DFT results

We ran B3LYP-D4/C-PCM on the aqueous species Zr(OH)3–NHZr(OH)3 (before any attack on the bond shown by the dash) and found that its Zr-N distance (bond to the leaving group) is 2.279 Å.
We ran ωB97X-D3(BJ) on gaseous Zr(NHtBu)(OMe)3⁺ (doublet, cation of: (tert-butylamido)trimethoxozirconium) and found that its Zr-N distance is 2.280 Å, its Zr-O distance (center to ligand) is 1.898 Å, its smallest N-Zr-O angle is 102 degrees, its largest N-Zr-O angle is 106 degrees, its smallest O-Zr-O angle is 113 degrees and its largest O-Zr-O angle is 115 degrees.